First-principles data

Crystal, Case, Method, Result
first intermediate in the aqueous cleavage of the Si-Sn bond of SiF3-SnH3 (a cluster model of SiGeSn) by F⁻, "3 further explicit waters, etchant at 1 mol/L, associative path; at this point: adduct", ωB97M-V/SMD//B3LYP-D4, Si(central)–Sn(leaving) Wiberg index 0.87; net atomic charge of the silicon centre from intrinsic atomic orbitals 1.65 e; q_IAO(leaving Sn) 0.37 e
first transition state for Si–Sn bond cleavage in SiH2(OH)-SnH3 (SiGeSn cluster model) by HF in water, "3 further explicit waters, etchant at 1 mol/L, associative path; at this point: Si-F forms and 2 H transfers", ωB97M-V/SMD//B3LYP-D4, Si(central)–Sn(leaving) Wiberg index 0.92; net atomic charge of the silicon centre from intrinsic atomic orbitals 0.86 e; q_IAO(leaving Sn) 0.39 e; Wiberg bond order (WBO) of the forming silicon–fluorine bond 0.32
second transition state of Si-Sn bond breaking during aqueous etching of SiGeSn with HF (modeled by the Si(OH)3-SnH3 cluster), "3 further explicit waters, etchant at 1 mol/L, associative path; at this point: Si-Sn breaks", ωB97M-V/SMD//B3LYP-D4, Si(central)–Sn(leaving) Wiberg index 0.42; net atomic charge of the silicon centre from intrinsic atomic orbitals 1.82 e; q_IAO(leaving Sn) -0.04 e
first intermediate in the aqueous oxidation of the Si-Sn bond of Si(OH)3-SnH3 (a cluster model of SiGeSn) by peracetic acid, "3 further explicit waters, etchant at 1 mol/L, multistep oxidation; at this point: adduct", ωB97M-V/SMD//B3LYP-D4, Si(central)–Sn(leaving) Wiberg index 0.70; net atomic charge of the silicon centre from intrinsic atomic orbitals 1.60 e; q_IAO(leaving Sn) 0.18 e
first intermediate in the aqueous oxidation of the Si-Sn bond of SiF3-SnH3 (a cluster model of SiGeSn) by HO2⁻, "3 further explicit waters, etchant at 1 mol/L, multistep oxidation; at this point: adduct", ωB97M-V/SMD//B3LYP-D4, Si(central)–Sn(leaving) Wiberg index 0.86; net atomic charge of the silicon centre from intrinsic atomic orbitals 1.59 e; q_IAO(leaving Sn) 0.39 e; Wiberg bond order of the new Si–O bond 0.72
second transition state of Si-Sn bond breaking during aqueous etching of SiGeSn with HF (modeled by the SiF3-SnH3 cluster), "3 further explicit waters, etchant at 1 mol/L, associative path; at this point: Si-Sn breaks", ωB97M-V/SMD//B3LYP-D4, Si(central)–Sn(leaving) Wiberg index 0.18; net atomic charge of the silicon centre from intrinsic atomic orbitals 2.13 e; q_IAO(leaving Sn) -0.10 e
the first intermediate in the aqueous cleavage of the Si-Sn bond of SiH2(OH)-SnH3 (a cluster model of SiGeSn) by HF, "3 further explicit waters, etchant at 1 mol/L, associative path; at this point: adduct", ωB97M-V/SMD//B3LYP-D4, Si(central)–Sn(leaving) Wiberg index 0.91; net atomic charge of the silicon centre from intrinsic atomic orbitals 0.88 e; q_IAO(leaving Sn) 0.38 e; Wiberg bond order of the new Si–F bond 0.36
first intermediate in the aqueous oxidation of the Si-Sn bond of SiH2(OH)-SnH3 (a cluster model of SiGeSn) by HO2⁻, "3 further explicit waters, etchant at 1 mol/L, multistep oxidation; at this point: adduct", ωB97M-V/SMD//B3LYP-D4, Si(central)–Sn(leaving) Wiberg index 0.85; net atomic charge of the silicon centre from intrinsic atomic orbitals 0.87 e; q_IAO(leaving Sn) 0.35 e
"TS2 (aqueous Si–Sn cleavage by HF2⁻, Si(OH)3-SnH3 cluster model of SiGeSn)", "3 further explicit waters, etchant at 1 mol/L, associative path; at this point: Si-Sn breaks", ωB97M-V/SMD//B3LYP-D4, Si(central)–Sn(leaving) Wiberg index 0.42; net atomic charge of the silicon centre from intrinsic atomic orbitals 1.82 e; q_IAO(leaving Sn) -0.05 e
the second transition state in the aqueous cleavage of the Si-Sn bond of Si(OH)3-SnH3 (a cluster model of SiGeSn) by OH⁻, "3 further explicit waters, etchant at 1 mol/L, associative path; at this point: Si-Sn breaks", ωB97M-V/SMD//B3LYP-D4, Si(central)–Sn(leaving) Wiberg index 0.54; net atomic charge of the silicon centre from intrinsic atomic orbitals 1.69 e; q_IAO(leaving Sn) 0.05 e
seventh intermediate in the aqueous oxidation of the Si-Sn bond of SiF3-SnH3 (a cluster model of SiGeSn) by HO2⁻, "3 further explicit waters, etchant at 1 mol/L, multistep oxidation; at this point: adduct", ωB97M-V/SMD//B3LYP-D4, Si(central)–Sn(leaving) Wiberg index 0.83; net atomic charge of the silicon centre from intrinsic atomic orbitals 1.62 e; q_IAO(leaving Sn) 0.36 e; Wiberg bond order of the new Si–O bond 0.57
first transition state in the aqueous oxidation of the Si-Sn bond of Si(OH)3-SnH3 (a cluster model of SiGeSn) by HO2⁻, "3 further explicit waters, etchant at 1 mol/L, multistep oxidation; at this point: Si-O forms", ωB97M-V/SMD//B3LYP-D4, Si(central)–Sn(leaving) Wiberg index 0.84; net atomic charge of the silicon centre from intrinsic atomic orbitals 1.50 e; q_IAO(leaving Sn) 0.35 e; Wiberg bond order (WBO) of the forming silicon–oxygen bond 0.26